DFT results

According to r²SCAN, La2CuScS5 in Pnma has an EFG Vzz (Cu) of -2.16 ×10²¹ V/m², an EFG asymmetry parameter η at the Cu site of 0.95, an absolute value of the nuclear quadrupole coupling constant of copper of 11.5 MHz, a maximum copper nuclear quadrupole resonance (NQR) frequency of 6.57 MHz, an EFG Vzz (Sc) of 1.21 ×10²¹ V/m² and an EFG asymmetry parameter η at the Sc site of 0.53. At the r²SCAN+U level, Mo2Ni3O11Te in #12 shows an EFG Vzz (Te) of -45.7 ×10²¹ V/m² and an EFG asymmetry parameter η at the Te site of 0.14. According to r²SCAN, InGa5 in Immm has an EFG Vzz (In) of -7.50 ×10²¹ V/m², an EFG asymmetry parameter η at the In site of 0.26, an absolute value of the nuclear quadrupole coupling constant of indium of 140 MHz and a maximum indium nuclear quadrupole resonance (NQR) frequency of 23.2 MHz. At the r²SCAN level, the strontium rhodium arsenide Sr2Rh3As2 in #12 shows an EFG Vzz (Sr) of -7.62 ×10²¹ V/m², an EFG asymmetry parameter η at the Sr site of 0.63, an absolute value of the nuclear quadrupole coupling constant of strontium of 56.2 MHz, a maximum strontium nuclear quadrupole resonance (NQR) frequency of 9.06 MHz, an EFG Vzz (As) of -6.72 ×10²¹ V/m² and an EFG asymmetry parameter η at the As site of 0.53.